Within r2SCAN on HSE06 geometries, B on Si's site next to interstitial Ni in diamond cubic Si (Fd-3m) (charge 0, spin 1/2, about Cs symmetry, nucleus: Si with 4 Si at 2.36 to 2.40 Å and 1 Ni at 2.77 Å, 2.77 Å from the atom with the most spin) (remark: another electronic state than HSE06's) is found to have a ∫(ρ↑ − ρ↓) dV over the atom's Voronoi cell of 0.007 electrons.

The 24 non-hydroxyl O atoms (those within 4 Å of the defect) at an O vacancy holding two H (charge +2; as one H on metal and a hydroxyl; the missing O was bonded to 3 Ga; nearest metals Ga at 1.7 Å, Ga at 2.1 Å, Ga at 2.9 Å, Ga at 3.3 Å and Ga at 3.4 Å) in amorphous Ga2O3 (a-Ga2O3) was studied in r2SCAN meta-GGA (remark: not checked against measurements; a learned potential made the glass; without the cell's charged background, about 0.2 eV higher per unit of positive charge), where its average O 1s XPS binding-energy shift (initial-state approximation, referenced to the same atoms without the defect) equals 0.16 eV.